{"compound": "amorphous gallium zinc oxide with an atomic Ga:Zn ratio of 5:1", "system": "O atom (of those within 4 Å) whose 1s level changes most at an O vacancy (charge 0)", "method": "r2SCAN with a full core hole", "remark": "such values missed their lab check; a learned potential made the glass; some sites include a lasting rearrangement of the glass", "shift of the intensity-weighted mean energy of the oxygen K-edge absorption from the same atom's defect-free value, averaged across 32 sites [eV]": -0.08, "O K-edge XANES centroid shift vs. the same atom without the defect (min of 32 sites) [eV]": -0.66, "ΔE_centroid (O K-edge XAS, same atom with defect minus without, max over 32 sites) [eV]": 0.33, "variability (1 SD) of the shift in the intensity-weighted mean energy of the O K-edge absorption across 32 sites [eV]": 0.23, "shift of the O K-edge absorption centroid relative to the same atom without the defect, mean over the 3 sites bonded to 2 Ga [eV]": -0.39, "O K-edge absorption centroid shift relative to the same atom without the defect, averaged over the 14 sites coordinated by 2 Ga and 1 Zn [eV]": -0.01}
{"compound": "amorphous mixed oxide of indium, gallium and zinc in the atomic proportions 1:2:1", "system": "O atom (of those within 4 Å) whose 1s level changes most at an O vacancy (charge +2)", "method": "r2SCAN with a full core hole", "remark": "such values missed their lab check; a learned potential made the glass; some sites aren't minima in HSE06; some sites include a lasting rearrangement of the glass", "shift of the O K-edge absorption centroid relative to the same atom without the defect, mean over the 3 sites bonded to 3 Ga [eV]": -0.09, "O K-edge absorption centroid shift relative to the same atom without the defect, averaged over the 3 sites coordinated by 2 In and 1 Ga [eV]": 0.07, "O K-edge absorption centroid shift relative to the same atom without the defect, averaged over the 3 sites coordinated by 1 In and 2 Ga [eV]": -0.27, "average defect-induced shift in the spectral centroid of the O K edge, same atom with and without the defect, for the 4 absorbing sites bonded to 1 In, 2 Ga and 1 Zn [eV]": -0.30}
{"compound": "amorphous indium gallium oxide with an atomic In:Ga ratio of 1:1", "system": "O atom (of those within 4 Å) whose 1s level changes most at an O vacancy (charge 0)", "method": "r2SCAN with half a core hole", "remark": "such values missed their lab check; a learned potential made the glass; some sites may ionize in a larger cell; some sites aren't minima in HSE06; some sites include a lasting rearrangement of the glass", "shift of the intensity-weighted mean energy of the oxygen K-edge absorption from the same atom's defect-free value, averaged across 32 sites [eV]": -0.17, "O K-edge XANES centroid shift vs. the same atom without the defect (min of 32 sites) [eV]": -0.71, "ΔE_centroid (O K-edge XAS, same atom with defect minus without, max over 32 sites) [eV]": 0.30, "variability (1 SD) of the shift in the intensity-weighted mean energy of the O K-edge absorption across 32 sites [eV]": 0.25, "shift of the O K-edge absorption centroid relative to the same atom without the defect, mean over the 5 sites bonded to 3 Ga [eV]": -0.24, "O K-edge absorption centroid shift relative to the same atom without the defect, averaged over the 11 sites coordinated by 2 In and 1 Ga [eV]": -0.17}
{"compound": "amorphous InGaZnO4 of low density (5.53 g/cm³)", "system": "hydroxyl's O at interstitial H (charge +1)", "method": "r2SCAN with half a core hole", "remark": "such values missed their lab check; a learned potential made the glass; some sites aren't minima in HSE06; some sites include a lasting rearrangement of the glass", "O K-edge absorption centroid shift relative to the same atom without the defect, averaged over the 5 sites coordinated by 2 In and 1 Zn [eV]": 1.41, "shift of the O K-edge absorption centroid relative to the same atom without the defect, mean over the 3 sites bonded to 3 In [eV]": 1.63, "O K-edge absorption centroid shift relative to the same atom without the defect, averaged over the 4 sites coordinated by 1 In and 1 Ga [eV]": 1.29, "average defect-induced shift in the spectral centroid of the O K edge, same atom with and without the defect, for the 3 absorbing sites bonded to 1 In, 1 Ga and 1 Zn [eV]": 1.43}